Computed values

cubic V₇Ru intermetallic in No. 229 by HSE06 (remark: doubtful: it includes the strain energy of another functional's geometry) → formation energy -0.22 eV/atom
tetragonal HfTaSi₂ (hafnium tantalum silicide) in No. 123 by SCAN → density of states within about 0.2 eV of the Fermi level 0.567 states/eV per atom, mean Fermi velocity 5.792 10⁵ m/s
monoclinic In₂S₂Te in No. 9 by r2SCAN → formation energy -0.62 eV/atom
tetragonal La₃FeSn intermetallic in No. 99 by r2SCAN → density of states within about 0.2 eV of the Fermi level 0.504 states/eV per atom
tetragonal LaHg₃Al intermetallic in No. 107, under biaxial strain of +1% in the (001) plane by PBEsol → density of states within about 0.2 eV of the Fermi level 0.425 states/eV per atom, energy relative to the unstrained cell 1.205 meV/atom, mean in-plane stress, positive in tension 0.838 GPa
rhombohedral SnHfO₃ (tin hafnium oxide) in No. 160 by LDA → volume 13.8 Å³/atom
cubic Nb₃Sn, -0.8% [001] uniaxial strain by r2SCAN → density of states within about 0.2 eV of the Fermi level 1.303 states/eV per atom, energy relative to the unstrained cell -0.759 meV/atom, uniaxial stress, positive in tension -0.245 GPa
trigonal BaLaPd₂P₂ (barium lanthanum palladium phosphide) in No. 164 by r2SCAN → density of states within about 0.2 eV of the Fermi level 0.247 states/eV per atom